{"formula": "Ba2SrZr3O9", "sg": "Cmmm", "xc": "GGA-PBE", "remark": "doubtful: it includes the strain energy of another functional's geometry", "formation energy [eV/atom]": -3.3}
{"formula": "orthorhombic Ca2ZnO3", "sg": "Immm", "case": "biaxial ε_∥ = +3.6%, (001) plane", "xc": "GGA-PBE", "lattice constant a [Å]": 3.412, "lattice constant b [Å]": 4.931, "lattice constant c [Å]": 9.617, "density [g/cm³]": 3.972, "mean distance to the nearest neighbour [Å]": 2.297, "shortest distance from O to its first shell of neighbours [Å]": 2.262}
{"formula": "Ti3VO8", "sg": "P-4m2", "xc": "GGA-PBE", "largest spin moment on one atom [μB]": 0.803}
{"formula": "orthorhombic Zn3Ga", "sg": "Immm", "case": "biaxial ε_∥ = +1%, (001) plane", "xc": "GGA-PBE", "lattice constant a [Å]": 2.636, "lattice constant b [Å]": 5.034, "lattice constant c [Å]": 10.06, "density [g/cm³]": 6.613, "mean distance to the nearest neighbour [Å]": 2.636, "shortest distance from Ga to its first shell of neighbours [Å]": 2.636}
{"formula": "GdCo3Si2", "sg": "Imma", "xc": "PBE+U", "largest spin moment on one atom [μB]": 6.910}
{"formula": "orthorhombic Cr3Ga9C5", "sg": "Amm2", "xc": "GGA-PBE", "volume [Å³/atom]": 14}
{"formula": "monoclinic SnSi4Ge5", "sg": "Cm", "case": "ε_[001] = +1.6%, uniaxial", "xc": "GFN1-xTB (tight binding)", "volume [Å³/atom]": 24}
{"formula": "tetragonal WO3", "sg": "P4/nmm", "xc": "HSE", "computed smallest direct gap [eV]": 1.693, "lab value": "WO3 (P21/c): smallest direct gap 3.5 eV (direct optical gap, photoelectrochemical)"}
{"formula": "orthorhombic Cu3Al", "sg": "Pmmm", "xc": "GGA-PBEsol", "formation energy [eV/atom]": -0.2, "lab value": "Cu3Al (phase not stated): formation enthalpy -16.8 kcal/mol (298 K)"}
{"formula": "trigonal Ga8Se7S", "sg": "P3m1", "case": "biaxial ε_∥ = -3.6%, (0001) plane", "xc": "PBE+D3(BJ)", "volume [Å³/atom]": 23}
{"formula": "LaRhGe3", "sg": "I4mm", "case": "-1.2% biaxial strain in the (110) plane", "xc": "GGA-PBEsol", "volume [Å³/atom]": 19}
{"formula": "L10 NiCu", "xc": "MS2", "volume [Å³/atom]": 11}
{"formula": "trigonal Ta2NbCN2", "sg": "P3m1", "xc": "PET-OMAD-S (machine-learned potential)", "lowest optical phonon at the zone centre (negative if imaginary) [cm⁻¹]": 108.2}
{"formula": "rhombohedral InAlO3", "sg": "R3c", "xc": "LAK", "hole mass (harmonic mean over directions) [m_e]": 2.829}
{"formula": "cubic NiAl", "sg": "P213", "case": "constrained to the PtAl lattice", "xc": "WC", "density of states within about 0.2 eV of the Fermi level [states/eV per atom]": 0.375}
{"formula": "MoRu2Al", "sg": "Fm-3m", "xc": "GGA-PBEsol", "remark": "without LO-TO splitting", "highest zone-center phonon frequency [cm-1]": 319}
{"formula": "TaWGe", "sg": "P3m1", "xc": "GGA-PBE", "resistivity times mean free path, ρλ (in the basal plane) [10⁻¹⁶ Ω m²]": 14.20, "resistivity times mean free path, ρλ (along c) [10⁻¹⁶ Ω m²]": 12.73}
{"formula": "trigonal Ni2PI", "sg": "P3m1", "xc": "GGA-PBEsol", "volume [Å³/atom]": 19}
{"formula": "rhombohedral TaAsCl", "sg": "R3m", "xc": "PBE+D3(BJ)", "lattice constant a [Å]": 3.104, "lattice constant c [Å]": 20.81, "density [g/cm³]": 8.357, "mean distance to the nearest neighbour [Å]": 2.580, "shortest distance from Cl to its first shell of neighbours [Å]": 2.511, "longest distance from Cl to its first shell of neighbours [Å]": 2.511}
{"formula": "rhombohedral ZnBi2SiO6", "sg": "R3", "xc": "GGA-PBEsol", "computed smallest direct gap [eV]": 3.045}
{"formula": "monoclinic InAl2GaPAs3", "sg": "Pm", "xc": "RPBE", "remark": "doubtful", "hole mass (harmonic mean over directions) [m_e]": 0.200}
{"formula": "cubic BSb", "sg": "F-43m", "xc": "r²SCAN", "hole mass (harmonic mean over directions) [m_e]": 0.194}
{"formula": "orthorhombic LiGe2N3", "sg": "Cmc21", "case": "constrained to the LiSi2N3 lattice", "xc": "GGA-PBEsol", "mean distance to the nearest neighbour [Å]": 1.806, "mean distance from the Ge site to its 4 nearest neighbours [Å]": 1.812}
{"formula": "tetragonal HfZr3O8", "sg": "P-42m", "xc": "HSE06@PBE", "computed band gap [eV]": 6.2}
{"formula": "trigonal InGa3Se2S2", "sg": "P3m1", "case": "ε_[11-20] = +2%, uniaxial", "xc": "PBE+D3(BJ)", "lattice constant a [Å]": 3.751, "lattice constant c [Å]": 15.87, "density [g/cm³]": 4.630, "mean distance to the nearest neighbour [Å]": 2.463, "shortest distance from In to its first shell of neighbours [Å]": 2.600, "longest distance from In to its first shell of neighbours [Å]": 2.615}
{"formula": "cubic AlGe2TaO6", "sg": "Fm-3m", "xc": "r2SCAN+rVV10", "computed band gap [eV]": 2.4}
{"formula": "HfGeSi2O8", "sg": "Pmmm", "xc": "GGA-PBEsol", "transverse speed of sound in a polycrystal [km/s]": 4.655, "elastic Debye temperature [K]": 727.8}
{"formula": "Ru", "case": "biaxial ε_∥ = +0.5%, (0001) plane", "xc": "r²SCAN", "density of states within about 0.2 eV of the Fermi level [states/eV per atom]": 0.735, "mean Fermi velocity [10⁵ m/s]": 7.228}
{"formula": "hexagonal HfCo6Ge3Si3", "sg": "P-6m2", "xc": "MS2", "remark": "doubtful: it includes the strain energy of another functional's geometry", "formation energy [eV/atom]": -0.5}
{"formula": "Zr2NbSiO8", "sg": "Cmmm", "xc": "SevenNet-l3i5 (machine-learned potential)", "shear modulus (Hill average) [GPa]": 94.51, "Young's modulus (Hill average) [GPa]": 246.7, "Poisson's ratio (Hill average)": 0.305, "longitudinal speed of sound in a polycrystal [km/s]": 8.095, "transverse speed of sound in a polycrystal [km/s]": 4.287, "elastic Debye temperature [K]": 630.0}
{"formula": "tetragonal Sn4SSe3", "sg": "P4/mmm", "xc": "GGA-PBEsol", "remark": "without LO-TO splitting", "highest zone-center phonon frequency [cm-1]": 165}
{"formula": "Ta3Nb4Ru7", "sg": "P4mm", "case": "+2.25% biaxial strain in the (001) plane, other dimensions held", "xc": "GGA-PBEsol", "density of states within about 0.4 eV of the Fermi level [states/eV per atom]": 0.954}